Formula & System & Method & Result \\
\hline
Ta(CH$_3$)$_3$Cl$_2$ + HCl → Ta(CH$_3$)$_2$Cl$_3$ + CH$_4$ protolysis transition state in the gas phase & on the S = 0 spin surface & ωB97X-D3(BJ) & r(Ta–C) for the bond being broken 2.30 Å; Mayer bond order of the breaking Ta–C bond 0.80; r(H–Cl) for the bond being broken 1.44 Å; Mayer bond order of the breaking H–Cl bond 0.62; r(Ta–Cl) for the bond being formed 2.83 Å; BO_Mayer(Ta–Cl) of the forming bond 0.36 \\
the gas-phase silylation TaCp(CO)4 + SiH4 → Ta(SiH3)(CO)4 + CpH & - & ωB97X-D3(BJ) & reacting Ta-C bond length in reactant 1 2.39 Å; Ta–C Mayer bond order in the first reactant (reacting bond) 1.89; Hirshfeld partial charge on the Ta atom of the first reactant 0.17 e; length of the reacting H–Si bond in the second reactant 1.48 Å; MBO(H–Si) for the reacting bond in the second reactant 0.96 \\